DFT results

[DFT (LDA)] CuCoSnTe4 (space group Imma): calculated E_gap = 0.0 eV
[HSE06@PBE] ZnSiO3 (space group R32), -1.5% biaxial strain in (0001), no Poisson relaxation: calculated E_gap = 5.6 eV
[DFT-PBEsol] ScP (space group P-6m2), -3% uniaxial strain along [11-20]: calculated E_gap = 0.0 eV; vs measured: unstrained ScP (Fm-3m): band gap 1.1 eV
[M06-SX] 1T-PtSe2: calculated E_gap = 0.0 eV; vs measured: PtSe2 (1T, P-3m1): band gap 0.62 eV (film, bilayer, scanning tunneling spectroscopy)